[EAM (force field)] Cu2AgNi (space group #99): polycrystalline shear modulus in the Voigt-Reuss-Hill approximation = 29.13 GPa, E_Hill = 80.47 GPa, elastic constant C11 = 150.1 GPa, elastic constant C12 = 71.75 GPa, elastic constant C13 = 111.9 GPa, elastic constant C33 = 143.0 GPa